DFT results

Task: estimate the HSE06 on r2SCAN geometries result for an O atom (neighbours Ga at 1.90 Å (which has 5 O), Zn at 1.98 Å (5 O), In at 2.10 Å (4 O); H at 2.25 Å; 2.25 Å from the defect) at an O vacancy holding two H (charge +1; as two H on metals; the missing O was bonded to 2 In, 1 Ga and 1 Zn; nearest metals In at 2.1 Å, Zn at 2.2 Å, Ga at 2.3 Å, In at 2.7 Å and Zn at 3.1 Å) in amorphous form of InGaZnO4 (remark: a learned potential made the glass; the structure isn't a minimum in HSE06; this form is never the stable one in HSE06).
Answer: s-projected atomic spin population (PAW sphere) 0.006 electrons and p contribution to the atom's net spin in its projector augmented-wave (PAW) sphere 0.094 electrons

Task: estimate the PBE0-D3(BJ)/SMD//B3LYP-D4 result for F⁻-promoted hydrolytic cleavage of the Si–N bond of Si(OH)3-NHSiH3 (a cluster representing silicon nitride) in water (3 additional explicit water molecules, 1 M etchant, direct pathway without adduct formation) (remark: this method missed its lab check; the change with temperature is unreliable; ωB97M-V's Si-N barriers are far below those from measured etch rates).
Answer: common logarithm of the transition-state theory (TST) rate per bond per second in 1 molar etchant at 80 °C 0.1

Task: estimate the optB88-vdW on rev-vdW-DF2 geometries result for an ordered monolayer of the amine C4H11N (R-NH2 → RNH2*, R = butyl) on pristine (110) facet of Mo (remark: not checked against measurements; a small difference, which magnifies errors).
Answer: ΔE per added molecule (3.58 → 4.09 molecules/nm², ΔE < 0 favorable) -0.8 eV and ΔE per added molecule (4.09 → 4.77 molecules/nm², ΔE < 0 favorable) -1.4 eV

Q: What does r2SCAN molecular dynamics give for one impact of a neutral 15 eV He atom on pristine tungsten (100) surface (normal incidence, impact parameters 0.70 Å to top-layer W and 1.57 Å to W at depth 1.5 Å, slab at 0 K, depth measured from the topmost host atom, positive inward) (remark: one trajectory, not a mean)?
A: The projectile kinetic energy at 0.5 fs is 14.98 eV, the projectile kinetic energy at 2.9 fs is 14.91 eV, the projectile kinetic energy at 5.3 fs is 14.75 eV, the projectile kinetic energy at 7.8 fs is 13.70 eV, the projectile kinetic energy at 11.1 fs is 4.86 eV and the projectile kinetic energy at 14 fs is 12.18 eV.

Q: What does PBEsol ΔSCF on r2SCAN geometries give for an O atom (bonded to 1 Al at 1.85 Å and 2 Hf at 2.03 to 2.73 Å; 2.0 Å into the amorphous HfO2 from the electrode's outer plane) in a stack of amorphous HfO2 between Ti3AlC(001) electrodes (remark: atoms' shifts narrowly missed their lab check; one small model of the interface; the stack's own moments are left out; the shift's zero is unsure by a few tenths of an eV)?
A: The core-level shift (CLS) of O 1s from its mean binding energy in amorphous HfO2 between 3 and 5.5 Å from the metal is -1.16 eV, the initial-state O 1s binding-energy shift, referenced to the average in the a-HfO2 at 3–5.5 Å from the metal is -0.75 eV and the core-hole screening contribution to the O 1s shift with respect to the average line in the amorphous HfO2 between 3 and 5.5 Å from the metal is -0.41 eV.

Q: What does RPBE on r2SCAN+rVV10 geometries give for one Mn atom on a freestanding ML h-BN membrane with a single N-site vacancy (V_N) (remark: not checked against measurements; the top is a crossing of two electronic states; assumes that the spin changes freely)?
A: The through-sheet diffusion barrier from above, starting at the landing site is 2.73 eV and the penetration barrier from below, relative to the landing site is 2.73 eV.

Task: estimate the transition-state theory on rev-vdW-DF2//r2SCAN+rVV10 result for the reaction [C6H17NSi2]H* + Hf(NMe2)4 → [C6H17NSi2]Hf(NMe2)3* + HNMe2 (Hf(NMe2)4 = tetrakis(dimethylamido)hafnium) at a full inhibitor layer of hexamethyldisilazane (bound by SiMe3(NHSiMe3) → Si2C6H18N* + ½ H2; 1.9 per nm²) on clean (0001) surface of ruthenium (10 Pa gas pressure, 1.57 nm² cell) (remark: not checked against measurements; other bonds change too; with estimated vibrations).
Answer: log10 of the site-normalized net reaction rate in s⁻¹ at 150 °C, with competing channels neglected -5.2, log10 of the site-normalized net reaction rate in s⁻¹ at 250 °C, with competing channels neglected -5.5 and log10 of the site-normalized net reaction rate in s⁻¹ at 350 °C, with competing channels neglected -5.7

Q: What does GGA-PBEsol give for orthorhombic Pca2_1 Hf0.5Zr0.5O2 with Gd and Ge on 12.5% and 6.25% of the cation sites and compensating V_O on 3.12% of the O sites (fully relaxed, single Hf13Zr13Gd4Ge2O62 SQS)?
A: The mean static dielectric constant at fixed strain is 25.0, the clamped static relative permittivity along a (long axis) is 22.1, the static dielectric constant along b at fixed strain is 26.1 and the static dielectric constant along the polar c axis at fixed strain is 26.7.

Task: estimate the r2SCAN+rVV10 on rescaled r2SCAN geometries result for C migration by the interstitial mechanism in V (Im-3m) (remark: the same calculation in r2SCAN missed its lab check on diffusivities; run without spin, though r2SCAN would give the crystal moments).
Answer: migration barrier for 3D diffusion without ZPE correction 1.13 eV and E_m for 3D diffusion (incl. r2SCAN ZPE) 1.09 eV

Task: estimate the HISS result for an Si2=N• dangling bond near the Si3N4/Si(001) interface (a-Si3N4 side of interface 1, d = 4.4 Å) (remark: one site in one model; one charge is only metastable; the same calculation in HSE06 missed its lab check).
Answer: E_t − E_v (+1/0), Si -1.14 eV

Task: estimate the r2SCAN-D4//PBE0-D3(BJ) result for the gas-phase reaction MoO2(acac)2 + H2 → MoO2H(acac) + Hacac (acac: acetylacetonato) (remark: not checked against measurements).
Answer: enthalpy of activation at 298 K (one step, relative to separated reactants) 142.7 kJ mol⁻¹

Task: estimate the r²SCAN result for an O atom (bonded to 4 In; 3.56 Å from the defect) at an O vacancy (charge +2; the missing O was bonded to 3 In; nearest metals In at 2.5 Å, In at 2.7 Å, In at 2.8 Å, In at 2.9 Å and In at 3.6 Å) in amorphous form of In2O3 (remark: such values missed their lab check; a learned potential made the glass).
Answer: ¹⁷O NMR quadrupolar coupling parameter C_Q 2.65 MHz and asymmetry parameter of the nuclear quadrupole interaction 0.70

Task: estimate the HSE result for N on Si's site in beta-Si3N4 (P63/m) (charge 0, spin 1/2, about C1 symmetry, nucleus: Si with 4 N at 1.71 to 1.79 Å, 2.8 Å from the atom with the most spin).
Answer: net unpaired spin inside the atomic Voronoi polyhedron 0.007 electrons, s-projected spin magnetization within the atom's PAW sphere 0.002 electrons, l = 1 component of the spin population in the atom's PAW sphere 0.004 electrons and integrated d spin density inside the atomic PAW sphere 0.002 electrons

Task: estimate the r2SCAN+rVV10 result for AlCl3 on α-cristobalite SiO2(101) with 4.9 OCH3/nm² (adsorbed as the whole molecule, 0.61 per square nanometre) (remark: at best metastable, as a reacted form is lower in r2SCAN+rVV10).
Answer: Bader charge on the adsorbate (net, positive for electron loss) 0.02 e and E_vac(after adsorption) − E_vac(before adsorption) 0.94 eV

Task: estimate the PBEsol ΔSCF on HSE06 geometries result for an N atom (bonded to 3 Si at 1.81 to 1.83 Å; 4.4 Å from the defect's centre; 2.0 Å into the amorphous Si3N4 from the interface at the N face (000-1) of GaN) at an N vacancy (charge +1; 5.5 Å into the amorphous Si3N4 from the interface at the Ga face (0001) of GaN) in a stack of Si3N4/GaN stack with interfaces on the polar GaN faces (remark: atoms' shifts narrowly missed their lab check; one small model of the interface).
Answer: N 1s BE shift vs. the same atom without the defect 2.02 eV, contribution of initial-state effects to the nitrogen 1s XPS shift compared with the same atom without the defect 1.97 eV and screening part of the defect-induced N 1s core-level shift (same atom, with vs. without the defect) 0.05 eV

Q: What does r2SCAN+rVV10 give for cubic (B1) Al0.67Sc0.33N with 6.25% Be on the cation sublattice and 2.08% compensating vacancies on the N sublattice (fully relaxed, single Al29Sc16Be3N47 SQS)?
A: The volume per cation site is 18.72 Å³.